Simulation summary

## elpasolite AlNaK₂F₆
r²SCAN results
ε_elec from r2SCAN: 1.95